With r2SCAN meta-GGA, we obtain for gold-site palladium (next to 11 Au and 1 Ti) in Au₈Ti (space group I4/mmm, #139) (1 in every 24 substituted) a D(E) averaged from about 0.4 eV below to about 0.4 eV above E_F of 0.667 states/eV per atom.
With r2SCAN+rVV10, we obtain for ruthenium-site silver in Ru₂LaBaGe₂ (space group P4mm, #99) (1 in every 8 substituted) a D(E) averaged from about 0.4 eV below to about 0.4 eV above E_F of 0.645 states/eV per atom.
Calculations on HfY₄CN₄ (space group I4/m, #87) with r2SCAN meta-GGA yield a D(E) averaged from about 0.4 eV below to about 0.4 eV above E_F of 0.086 states/eV per atom and an Y₄HfN₅–Y₄HfC₅ mixing energy (I4/m endmembers as reference) of -67.47 meV/atom.
With r2SCAN+SOC, we obtain for phosphorus-site silicon in Al₂PAs (space group C2/m, #12) (1 in every 12 substituted) a D(E) averaged from about 0.4 eV below to about 0.4 eV above E_F of 0.214 states/eV per atom.
Calculations on Rh₆PtRu₁₇ (space group C2, #5) with HSE06 hybrid DFT yield a D(E) averaged from about 0.4 eV below to about 0.4 eV above E_F of 0.742 states/eV per atom.
Calculations on neutral palladium on the scandium site in CuPdSc₂ (space group Fm3̄m, #225) (32 atoms/cell) with DFT (PBEsol) yield a D(E) averaged from about 0.4 eV below to about 0.4 eV above E_F of 0.709 states/eV per atom.
Calculations on Ta2ZnCl6 (space group C2/m) with rev-vdW-DF2 (remark: doubtful: the average over energy may be far from the value at the Fermi level itself, and can even change the other way) yield a D(E) averaged from about 0.4 eV below to about 0.4 eV above E_F of 0.310 states/eV per atom.
With r2SCAN meta-GGA, we obtain for molybdenum-site vanadium in PdMoTi₂ (space group P4/mmm, #123) (1 in every 8 substituted) a D(E) averaged from about 0.4 eV below to about 0.4 eV above E_F of 0.737 states/eV per atom.
Calculations on gallium-site tin (9-fold site) in Ga₄Ag₆Ca (space group P6̄m2, #187) (1 in every 12 substituted) with MS1 yield a D(E) averaged from about 0.4 eV below to about 0.4 eV above E_F of 0.342 states/eV per atom.
With WC, we obtain for CdHgS2 (space group P4/mmm) a D(E) averaged from about 0.4 eV below to about 0.4 eV above E_F of 0.245 states/eV per atom and a CdS–HgS mixing energy (Fm3̄m endmembers as reference) of 5.267 meV/atom.
Calculations on Ti substituting for Nb in Ta2NbW5 (space group P-4m2) (1 in 4) with r2SCAN+SOC yield a D(E) averaged from about 0.4 eV below to about 0.4 eV above E_F of 0.590 states/eV per atom.
With DFT-LDA, we obtain for Ba substituting for Sr in Sr2NiZn2P3 (space group P63/mmc) (1 in 12) a D(E) averaged from about 0.4 eV below to about 0.4 eV above E_F of 0.378 states/eV per atom and a highest spin moment of any atom of 0.001 μB.
Calculations on a neutral Ta vacancy (3-fold site) in Ta4B3Sn (space group P63/mmc) (48-atom cell) with HSE03 yield a D(E) averaged from about 0.4 eV below to about 0.4 eV above E_F of 0.219 states/eV per atom.
With DFT (PBEsol), we obtain for In substituting for Ti in L12 TiAl3 (space group Pm-3m) (1 in 8) a D(E) averaged from about 0.4 eV below to about 0.4 eV above E_F of 0.546 states/eV per atom.
Calculations on Ti3ZnO (space group Cmcm) with AM05 yield a D(E) averaged from about 0.4 eV below to about 0.4 eV above E_F of 0.745 states/eV per atom.
With DFT (PBEsol), we obtain for germanium-site arsenic in AlFe₆Ge (space group P4/mmm, #123) (1 in every 4 substituted) a D(E) averaged from about 0.4 eV below to about 0.4 eV above E_F of 0.770 states/eV per atom, an electron spin polarization in an energy window around E_F of -45.72 %, a total spin moment m_s of the cell of 52.35 μB and a highest spin moment of any atom of 2.297 μB.